DFT results

The N interstitial ($\mathrm{N_{i}}$) in monoclinic zirconium(IV) oxide (charge +2, spin 1/2, about C1 symmetry, nucleus: Zr with 7 O at 2.03 to 2.28 Å, 2.96 Å from the atom with the most spin) was studied in hybrid DFT (HSE06) (remark: the isotropic part lacks core polarization), where its b(⁹¹Zr) (axial hf coupling, A∥ = a + 2b) equals -1.89 MHz.